First-principles data

GeSc2TiO6 (R3), (0001) biaxial strain, ε_∥ = +2%, ε_⊥ = 0 by LDA (remark: doubtful) => hole eff. mass (directional harmonic avg.) 7.689 m_0, E_strain 11.80 meV/atom
GeSSe (P3m1) by LAK (remark: doubtful) => hole eff. mass (directional harmonic avg.) 0.536 m_0